{"compound": "clean Ru(0001) vs. amorphous HfO2 with 6.7 OH/nm²", "system": "initial uptake of tricarbonyl(trimethylenemethane)ruthenium after the inhibitor (dimethylamino)trimethylsilane (100 Pa; a layer with a one-molecule gap in each cell wherever it stays), P_prec = 10 Pa", "method": "transition-state theory on rev-vdW-DF2//r2SCAN+rVV10 (no better than guessing on published processes)", "remark": "this method missed its lab check on sticking probabilities; first steps on ideal surfaces, not a film's selectivity; one patch of a glass that a learned potential made; this approach missed its lab check on selectivity; uptake on HfO2 is rough; uptake on Ru(0001) may be too high", "log10[uptake rate on Ru(0001) / uptake rate on HfO2] at 150 °C": 21.5, "log10[uptake rate on Ru(0001) / uptake rate on HfO2] at 250 °C": 18.3}